RuCo₂Ni (No. 160), (112̄0) slab, 6.3 Å film
functional: PBEsol
⟨d_NN⟩: 2.370 Å
z_max − z_min of the slab's atomic positions: 5.000 Å
minimum nearest-neighbour distance: 2.302 Å

ZrPdAg (No. 194)
functional: PET-OMAD-S (machine-learned potential)
bulk modulus: 139 GPa

Ag₂SiSe₃ (No. 36), (100) slab, 6.0 Å film
functional: HSE06
VBM depth below vacuum: 5.99 eV

half-Heusler ZrIrAs, (110) slab, 4.3 Å film
functional: r2SCAN
EA: 3.67 eV

Ba₂SrCa (No. 216)
functional: r2SCAN-L
remark: doubtful: it includes the strain energy of another functional's geometry
formation energy from the elements: 0.02 eV per atom

Ag2Zn8Ga (C2/m), (001) surface, 19.0 Å film
functional: HSE06
calculated E_g: 0.00 eV

ZnAg11Nb4S16 (I-42m)
functional: LDA
remark: doubtful
largest local spin magnetic moment μ_spin: 0.000 μ_B

Sc2TeS (P63/mmc)
functional: HSE06
density of states within about 0.4 eV of the Fermi energy: 0.303 states/eV per atom